Calculated properties

1. aqueous cleavage of the Si-O bond of Si(OH)-O at a corner of the cage Si4O6, whose other corners bear H (a cluster model of SiO2) by water (helped by H3PO4), 3 additional explicit water molecules, 1 M etchant, associative pathway, not the lowest path found: ωB97M-V/SMD//B3LYP-D4 (remark: this method missed its lab check) effective activation Gibbs energy at 25 °C (maximum rise above the lowest preceding minimum, reactants included) 73.7 kJ/mol
2. reaction of H3O⁺(aq) with the SnO2 model cluster Sn(OH)2F-OSn(OH)3 that hydrolyzes the Sn–O bond, hydrolytic pathway, 1 M etchant, 3 added explicit waters: ωB97M-V/SMD//B3LYP-D4 (remark: this method missed its lab check; the metal has fewer neighbors than in many solids, so may react far more easily than its film; the metal may hold too few waters; ωB97M-V's barriers on metals are below measured ones; forms with a further bridge, which can be much lower, were left out) effective activation Gibbs energy at 25 °C (maximum rise above the lowest preceding minimum, reactants included) 50.5 kJ/mol, log10 k (Eyring, per bond, k in s⁻¹, 25 °C, 1 M etchant) 3.9
3. HF/HCl-induced Si–N scission in Si(CH3)(OH)2-NHSiH3 (a cluster mimicking SiCN) in aqueous medium, alternative to the most favorable pathway found, direct with no intermediate adduct, 3 additional explicit H₂O, 1 M preformed etchant complex: PBE0-D3(BJ)/SMD//B3LYP-D4 (remark: this method missed its lab check; ωB97M-V's Si-N barriers are far below those from measured etch rates) effective activation Gibbs energy at 25 °C (maximum rise above the lowest preceding minimum, reactants included) 33.6 kJ/mol
4. NH3-mediated Si–N bond hydrolysis in Si(CH3)2(NH2)–NHSiH3 (SiCN cluster model) in water, explicit solvation by 3 further H2O, 1 mol dm⁻³ etchant, by an associative mechanism: r2SCAN-D4/SMD//B3LYP-D4 (remark: this method missed its lab check; ωB97M-V's Si-N barriers are far below those from measured etch rates) effective activation Gibbs energy at 25 °C (maximum rise above the lowest preceding minimum, reactants included) 79.7 kJ/mol, log10 k (Eyring, per bond, k in s⁻¹, 25 °C, 1 M etchant) -1.2
5. breaking of the silicon–silicon bond in SiH(OH)2-SiH3 (a molecular model of silicon) by the F⁻ anion with the NH4⁺ cation in water, 3 additional explicit water molecules, 1 M preassociated etchant, alternative associative pathway, not the lowest path found: r2SCAN-D4/SMD//B3LYP-D4 (remark: this method missed its lab check) effective activation Gibbs energy at 25 °C (maximum rise above the lowest preceding minimum, reactants included) 51.9 kJ/mol
6. aqueous cleavage of the Si-O bond of Si(OH)3-OAl(OH)3⁻ (a cluster model of a silicate of Al) by water (helped by H3PO4), explicit solvation by 3 further H2O, 1 mol dm⁻³ etchant, by an associative mechanism: r2SCAN-D4/SMD//B3LYP-D4 (remark: this method missed its lab check; the metal has fewer neighbors than in many solids, so may react far more easily than its film; the metal may hold too few waters; forms with a further bridge, which can be much lower, were left out) effective activation Gibbs energy at 25 °C (maximum rise above the lowest preceding minimum, reactants included) 68.2 kJ/mol, log10 k (Eyring, per bond, k in s⁻¹, 25 °C, 1 M etchant) 0.8
7. water-induced Si–N bond scission in aqueous Si(NH2)3-N(CH3)SiH3 (a molecular model of SiCN), associative reaction in pure water with 3 more waters included explicitly: ωB97M-V/SMD//B3LYP-D4 (remark: this method missed its lab check; ωB97M-V's Si-N barriers are far below those from measured etch rates) effective activation Gibbs energy at 25 °C (maximum rise above the lowest preceding minimum, reactants included) 83.4 kJ/mol, log10 of the Eyring rate constant per bond (s⁻¹) in pure water at 25 °C -1.8
8. B-O bond-breaking reaction in wet etching of borosilicate glass (modeled as a B(OH)2-OSi(OH)3 cluster) by aqueous HF, 1 further explicit water, [etchant] = 1 M, associative path, not the lowest found: ωB97M-V/C-PCM//B3LYP-D4 (remark: this method missed its lab check) effective activation Gibbs energy at 25 °C (maximum rise above the lowest preceding minimum, reactants included) 79.3 kJ/mol